DFT results

amorphous In-Ga-Zn-O (In:Ga:Zn = 4:1:1), O atom (neighbours In at 2.18 Å (which has 5 O), In at 2.26 Å (5 O), In at 2.31 Å (6 O), In at 2.35 Å (5 O); 2.15 Å from the defect) at an O vacancy (charge +2; the missing O was bonded to 2 In and 1 Zn; nearest metals Zn at 1.9 Å, In at 1.9 Å, In at 2.3 Å, In at 3.1 Å and In at 3.2 Å) by r2SCAN with half a core hole (remark: such values missed their lab check; a learned potential made the glass) => chemical shift of the O K absorption edge onset vs. the same atom with the defect absent 0.01 eV, change in oxygen K-edge X-ray absorption centroid energy from that of the same atom without the defect -0.38 eV
amorphous In-Zn oxide (In:Zn = 2:1), nearest metal to an H on metal at an O vacancy holding two H (charge 0) by r2SCAN ΔSCF (remark: not checked against measurements; a learned potential made the glass; some sites include a lasting rearrangement of the glass) => Zn 2p BE shift vs. the defect-free film's Zn mean (average of 4 Zn sites) 0.17 eV, lowest Zn 2p binding energy shift among 4 Zn sites with respect to the Zn average in the defect-free film 0.03 eV, Zn 2p core-level shift (CLS) from the mean Zn 2p BE of the defect-free film, maximum across the 4 sites that are Zn 0.35 eV, Zn 2p XPS BE shift variability between sites where the probed atom is Zn (1 SD, n = 4) 0.14 eV
a-InGaO (In:Ga = 2:1), Ga atom (bonded to 4 O; 3.03 Å from the defect) at interstitial H (charge -1; as a hydroxyl; nearest metals Ga at 2.6 Å, In at 2.7 Å, In at 2.7 Å, In at 2.8 Å and Ga at 3.0 Å) by DFT (r2SCAN) (remark: such values missed their lab check; a learned potential made the glass; it may ionize in a larger cell; metals trap two of the electrons, and in HSE06 such forms are almost never as stable as charge +1; the sign means little, as η is near 1) => C_Q(⁷¹Ga) 9.0 MHz, EFG asymmetry parameter η 1
zinc blende gallium phosphide (F-43m), Mg_Ga–Mg_Ga, charge -1, spin 1/2, about C2v symmetry, nucleus: P with 3 Ga at 2.33 to 2.35 Å and 1 Mg at 2.48 Å, 3.89 Å from the atom with the most spin, mean of 2 alike by DD-PBE0 on HSE06 geometries (remark: probably depends on the cell's size) => N↑ − N↓ in the atom's Voronoi cell 0.083 electrons